## LuMnPO (P4/nmm)
r2SCAN results
density: 7.44 g/cm³
energy above competing phases: -4 meV/atom
cohesive energy: 5.59 eV/atom

## Be2PtS3 (P-4m2)
r2SCAN results
density: 5.40 g/cm³
energy above competing phases: 8 meV/atom
cohesive energy: 4.68 eV/atom